Simulation summary

Calculations on MgPb4SnSe5S in Pm with PBE yield a mean bond length at the S site for 6-fold coordination of 2.959 Å and a mean bond length at the Se site for 6-fold coordination of 3.055 Å. With PBE, we obtain for orthorhombic SnBi₂Se₂S in Imm2, no. 44 a mean bond length at the S site for 6-fold coordination of 2.982 Å.